Computed values

| formula | space group | system | theory | remark | result |
|---|---|---|---|---|---|
| AlCaCu₂S₄ | #121 | - | DFT-PBEsol | - | bulk modulus K 70 GPa |
| AsInLi | #164 | - | DFT-PBEsol | doubtful: two programs disagree under PBEsol; without LO-TO splitting | ω_max(Γ) 336 cm⁻¹ |
| AuScTe₂ | #160 | - | MACE-MPA-0 (machine-learned potential) | - | C44 13.23 GPa; νH 0.366; longitudinal acoustic velocity (polycrystalline average) 3.164 km s⁻¹; transverse acoustic velocity vT in polycrystalline form 1.454 km s⁻¹; θD from elastic constants 158.1 K |
| CrWPt10 | I4/mmm | - | r²SCAN+rVV10 | - | density of states N(E) averaged over approximately EF ± 0.4 eV 1.032 states/eV per atom; DOS spin polarization near EF -4.51 %; highest spin magnetic moment among all atomic sites 2.380 Bohr magnetons |
| NbRuSi | P-6m2 | on the lattice of NbRuGe | PET-OMAD-S (machine-learned potential) | without LO-TO splitting | ω_max(Γ) 327 cm⁻¹ |
| Ti4Al3Ag | I4/mmm | - | DFT-PBEsol | - | calculated VBM–CBM gap 0.00 eV |
| Ag₂CdSc | #99 | - | DFT-PBEsol | - | C13 81.44 GPa; C33 111.7 GPa; C44 53.03 GPa; ħω_p (directional average) 4.622 eV; unscreened plasma energy in the basal plane 4.561 eV; c-axis unscreened plasma energy 4.740 eV |
| InS₃Sb | #62 | - | DFT-PBEsol | - | formation energy per atom -0.46 eV per atom |